Simulation summary

According to r2SCAN+U, Cu2CdB2O6 (P21/c) has a main component Vzz of the EFG tensor at Cd of 7.38 ×10²¹ V/m² and an EFG asymmetry parameter η at the Cd site of 0.62.